[r²SCAN+rVV10] trigonal AlSiTe3 [P-31m]: density = 4.986 g/cm³, mean distance to the nearest neighbour = 2.530 Å, lattice constant a = 6.863 Å, lattice constant c = 7.150 Å, mean distance from the Si site to its 4 nearest neighbours = 2.453 Å
[PET-OMAD-S (machine-learned potential)] rhombohedral Mg2Cd2HgTe5 [R3m]: bulk modulus = 38 GPa
[N12] tetragonal AuInSn2 [P4/mmm]: bulk modulus = 58 GPa
[r2SCAN] tetragonal CuHg2AlSe4 [I-42m]: highest zone-centre vibration of the computed cell = 335.4 cm⁻¹